Compound; Symmetry; System; Functional; Result
Pd6SnSr2; C2/m; -; DFT-HSE06; electronic DOS in a window of about ±0.4 eV centered on the Fermi energy 0.252 states/eV per atom
IrO4Ru; Cmmm; neutral V(Ir) defect, 24-atom cell; OFR2; electronic DOS in a window of about ±0.4 eV centered on the Fermi energy 0.538 states/eV per atom
AsPSc2; R-3m; Se(P) defect, 1 in 13; r2SCAN+rVV10+SOC; electronic DOS in a window of about ±0.4 eV centered on the Fermi energy 0.124 states/eV per atom
monteponite (CdO); -; Ni(Cd) defect, 1 in 16; MS1; "electronic DOS in a window of about ±0.4 eV centered on the Fermi energy 0.223 states/eV per atom; spin polarization P close to the Fermi level 16.28 %; total spin magnetic moment of the cell 1.991 μ_B; maximum spin magnetic moment on a single atom 1.676 μ_B"